DFT results

Zr₅C₂N₃(110) slab (space group #139), 9.2 Å film | LDA | WF: 3.2 eV